Calculations on MgAu4Zn2Sn (space group R-3m) with r²SCAN yield a ρλ figure of merit along the worst transport axis of 10.4 ×10⁻¹⁶ Ω m².
With r²SCAN, we obtain for NiRh3B2 (space group Ibam) a ρλ figure of merit along the worst transport axis of 17.9 ×10⁻¹⁶ Ω m².
With r²SCAN, we obtain for Mg2Pt9Ga (space group P4/mmm) a ρλ figure of merit along the worst transport axis of 12.0 ×10⁻¹⁶ Ω m².
With r²SCAN, we obtain for Pd2Cu9Au (space group P4/mmm) a ρλ figure of merit along the worst transport axis of 10.7 ×10⁻¹⁶ Ω m².